Calculated properties

Within r2SCAN+D3(BJ), K₄IrO₄ in C2/m is found to have a maximum spin magnetic moment on a single atom of 1.357 Bohr magnetons.